r2SCAN meta-GGA predicts that Al10PrRu2 in Cmcm has a n(Pr 5d) per atom summed over filled states of 2.5, a DOS-weighted average of E − EF over occupied Pr 5d states of -2.62 eV, a n(Ru 4d) per atom summed over filled states of 7.7, a DOS-weighted average of E − EF over occupied Ru 4d states of -2.66 eV, a n(Al 3p) per atom summed over filled states of 2.1 and a DOS-weighted average of E − EF over occupied Al 3p states of -3.89 eV.

r2SCAN meta-GGA predicts that Au3Sr in Pmmm has a mean Bader atomic volume of strontium of 18.7 Å3 and a mean Bader atomic volume of gold of 27.1 Å3.

HSE06 hybrid DFT predicts that Be2Cl8CsSb in R-3 has a computed smallest direct band-gap energy Eg,dir of 4.33 eV, a computed band-gap energy (incl. SOC) of 3.91 eV and a computed lowest direct bandgap including spin-orbit interaction of 4.01 eV.

r2SCAN meta-GGA predicts that Co3Ga2Gd in P6/mmm has an avg. Bader charge (Gd) of 1.50 e, an avg. Bader charge (Co) of -0.41 e and an avg. Bader charge (Ga) of -0.14 e.

r²SCAN+rVV10 predicts that Co2Te3Se in C2/m has a total magnetic moment per atom of 0.00 μB/atom.

r2SCAN meta-GGA predicts that YPd4Ga6 in P-6m2 has a second-order elastic constant C11 of 149 GPa, a second-order elastic constant C12 of 112 GPa, a second-order elastic constant C13 of 108 GPa, a second-order elastic constant C33 of 164 GPa and a second-order elastic constant C44 of 36.8 GPa.

r2SCAN meta-GGA predicts that ScAuSi in P63mc has an interband ε2 at 3 eV of 18 and an interband ε2 at 5 eV of 9.4.

r²SCAN+rVV10 shifted to the HSE06 gap gives C16H15FN4O in P-1 a static index of refraction (electronic only) of 1.84, an electronic contribution to the dielectric constant of 3.39, a refractive index n (λ = 589 nm) of 1.91, an optical birefringence (λ → ∞) of 0.423, a birefringence at a wavelength of 589 nm of 0.504 and an Abbe number Vd of 15.